DFT results

amorphous phase of In-Ga-Zn-O with 1:2:1 cation stoichiometry, Zn atom (neighbours O at 2.05, 2.05, 2.06 and 2.37 Å; H at 1.68 Å; nearest metal Ga at 2.92 Å; 1.68 Å from the defect) at an O vacancy holding one H (charge 0; as H on metal; the missing O was bonded to 1 In, 1 Ga and 1 Zn; nearest metals Ga at 1.8 Å, Zn at 2.2 Å, In at 2.5 Å, Zn at 3.2 Å and Ga at 3.2 Å) / LAK on r2SCAN geometries (remark: not checked against measurements; a learned potential made the glass; the isotropic part lacks core polarization; this form is never the stable one in HSE06) / a_iso(⁶⁷Zn): 44.6 MHz / ⁶⁷Zn HFC tensor principal value of least magnitude: 42.9 MHz / intermediate-magnitude principal value of the ⁶⁷Zn hyperfine tensor: 43.0 MHz / principal value of A(⁶⁷Zn) with the largest magnitude: 48.0 MHz